{"formula": "MgGa(CN2)2(OH)", "sg": "Cc, monoclinic", "xc": "r²SCANh", "net moment [μB/atom]": 0.00}
{"formula": "Tl2VO3", "sg": "P21/m, monoclinic", "xc": "r²SCAN+U", "energy of formation [eV/atom]": -1.67}
{"formula": "Sn2GeTe3", "sg": "P31, trigonal", "xc": "HSE06", "calculated band gap [eV]": 0.72}
{"formula": "Sn4Sb3", "sg": "R-3m, rhombohedral", "xc": "r2SCAN", "phonon-limited resistivity at 300 K [μΩ cm]": 17.6}